Calculated properties

When TiNaCsO₃ in Cmcm, No. 63 is calculated with Boltzmann transport with scattering in proportion to the density of states (r²SCAN's bands fitted to HSE06's, with spin-orbit coupling), the n-type Seebeck coefficient S (n = 10²¹ cm⁻³, T = 600 K, τ⁻¹ ∝ DOS) is -71 μV K⁻¹ and the p-type Seebeck coefficient S (p = 10²¹ cm⁻³, T = 600 K, τ⁻¹ ∝ DOS) is 152 μV K⁻¹.